Computed values

| Formula | System | Functional | Remark | Initial-state O 1s core-level shift (CLS) from the mean O binding energy in the defect-free film [eV] | Initial-state O 1s core-level binding energy shift relative to the same atom in the defect-free structure [eV] |
|---|---|---|---|---|---|
| InGaZnO<sub>4</sub> (amorphous, low density, 5.53 g/cm³) | O atom (bonded to 1 In, 1 Ga and 1 Zn; 3.94 Å from the defect) at an O vacancy (charge 0; the missing O was bonded to 3 In and 1 Ga; nearest metals In at 2.2 Å, Ga at 2.2 Å, In at 2.4 Å, In at 2.8 Å and In at 3.0 Å) | DFT-r2SCAN | not checked against measurements; a learned potential made the glass; with the core hole its sign may differ | -0.12 | 0.30 |